Computed values

Mo₂WTa (P2/m), (001) in-plane biaxial strain of -1%
functional: SCAN
D(E) averaged from about 0.2 eV below to about 0.2 eV above E_F: 0.393 states/eV per atom
Fermi-surface average of v_F: 7.802 10⁵ m/s

SnReSe₄ (P-6m2)
functional: PBE+D3(BJ)
D(E) averaged from about 0.2 eV below to about 0.2 eV above E_F: 0.529 states/eV per atom
ħω_p (directional average): 2.242 eV
basal-plane Drude plasma energy ħω_p: 2.592 eV
c-axis unscreened plasma energy: 1.282 eV
directionally averaged resistivity–mean free path product: 28.92 10⁻¹⁶ Ω m²
resistivity–mean free path product in the basal plane: 21.38 10⁻¹⁶ Ω m²

Pd₃Cr (R-3m), in the CrNi₃ lattice
functional: vdW-DF
D(E) averaged from about 0.2 eV below to about 0.2 eV above E_F: 0.884 states/eV per atom
Fermi-surface average of v_F: 4.363 10⁵ m/s

WNbTa₂C₄ (P-6m2), (0001) in-plane biaxial strain of -3%
functional: DFT (PBEsol)
D(E) averaged from about 0.2 eV below to about 0.2 eV above E_F: 0.617 states/eV per atom
total energy per atom referenced to zero strain: 46.73 meV/atom
average in-plane normal stress (+ tensile, − compressive): -23.46 GPa

B20 MnSi (P2₁3), uniaxial strain ∥ [110]: +3%, transverse dimensions constant
functional: DFT (PBEsol)
D(E) averaged from about 0.2 eV below to about 0.2 eV above E_F: 0.688 states/eV per atom
degree of spin polarisation around E_F: -46.84 %
maximum spin magnetic moment on a single atom: 1.078 μB
experimental value: unstrained MnSi (B20, P213): ordered moment 0.4 μB (for Mn, approximate, low-temperature helical phase)

HfPbCSn (P3m1)
functional: revPBE
D(E) averaged from about 0.2 eV below to about 0.2 eV above E_F: 0.563 states/eV per atom

NbTaN (Cm), (001) in-plane biaxial strain of +4.5%
functional: DFT (PBE)
D(E) averaged from about 0.2 eV below to about 0.2 eV above E_F: 0.413 states/eV per atom

rock-salt YAs (Fm-3m)
functional: AM05
D(E) averaged from about 0.2 eV below to about 0.2 eV above E_F: 0.117 states/eV per atom
ħω_p (directional average): 2.560 eV
directionally averaged resistivity–mean free path product: 54.88 10⁻¹⁶ Ω m²

bcc Sr, (001) in-plane biaxial strain of +0.8%
functional: DFT (PBE)
D(E) averaged from about 0.2 eV below to about 0.2 eV above E_F: 1.149 states/eV per atom

CuSmYO₄ (I4mm), in the LaSmCuO₄ lattice
functional: DFT (PBE)
D(E) averaged from about 0.2 eV below to about 0.2 eV above E_F: 0.796 states/eV per atom
degree of spin polarisation around E_F: 87.19 %
maximum spin magnetic moment on a single atom: 4.968 μB

MnCoS2 (R-3m)
functional: DFT (PBEsol)
D(E) averaged from about 0.2 eV below to about 0.2 eV above E_F: 0.720 states/eV per atom
Fermi-surface average of v_F: 3.215 10⁵ m/s
degree of spin polarisation around E_F: -46.01 %
maximum spin magnetic moment on a single atom: 3.759 μB

TlBiSe2 (R-3m), on the lattice of TlBiS2
functional: DFT (PBE)
D(E) averaged from about 0.2 eV below to about 0.2 eV above E_F: 0.012 states/eV per atom